Calculated properties

## AlInB4SbAs5 [Cm]
r²SCAN results
remark: doubtful: the cell and its end members may not have kept one structure
ΔH_mix relative to Al2B4SbAs5 (Cm) and In2B4SbAs5 (Cm): 21.21 meV atom⁻¹